{"formula": "MoSeTe", "sg": "P-3m1", "case": "+3% biaxial strain in the (0001) plane", "xc": "DFT-LDA", "volume [Å3/atom]": 22.8}
{"formula": "GaAlSb2", "sg": "P-4m2", "expt.": "Al0.5Ga0.5Sb (alloy, F-43m): Knoop hardness 335 kgf/mm² (polycrystal)", "xc": "MACE-MPA-0+D3(BJ) (machine-learned potential)", "c44 [GPa]": 36.42, "Voigt-Reuss-Hill Poisson ratio ν_VRH": 0.304, "H_V (empirical estimate) [GPa]": 3.946, "longitudinal acoustic velocity (polycrystalline average) [km/s]": 4.354, "speed of sound (shear waves, polycrystal) [km/s]": 2.308, "Debye characteristic temperature from elastic data [K]": 250.6}
{"formula": "HfTiS₆", "case": "ultrathin sheet, biaxial in-plane strain ε = -2%", "xc": "DFT (PBE)", "remark": "doubtful", "valence band maximum below the vacuum level [eV]": 5.51}
{"formula": "Sc6InN7", "sg": "R-3m", "case": "+1% biaxial strain in the (0001) plane", "xc": "DFT (PBEsol)", "unit-cell edge length a [Å]": 3.220, "length of lattice vector c [Å]": 54.09, "theoretical density [g/cm3]": 4.951, "avg. NN distance r_NN [Å]": 2.254, "d_min(In–first shell) [Å]": 2.309, "maximum first-shell In–neighbour separation r_max [Å]": 2.309}
{"formula": "Pb₂FeTaO₆", "sg": "P4/mmm", "case": "biaxial ε_∥ = +1.6%, (001) plane", "xc": "PET-OMat-S (machine-learned potential)", "remark": "not the ground state", "volume [Å3/atom]": 13.5}
{"formula": "YZr2Ni3Al3", "sg": "Imm2", "case": "-1.2% biaxial strain in the (001) plane", "xc": "DFT (PBE)", "maximum first-shell Ni–neighbour separation r_max [Å]": 2.785, "lattice strain Δd/d_0 of the (001) planes [%]": 1.066}
{"formula": "HfRuMoN₃", "sg": "I4mm", "xc": "r²SCAN+rVV10", "near-Fermi-level density of states (DOS, window half-width ≈ 0.2 eV) [states/eV per atom]": 0.694}
{"formula": "LaCeH₆", "sg": "R3̄m", "xc": "DFT (PBE)", "volume [Å3/atom]": 10.4}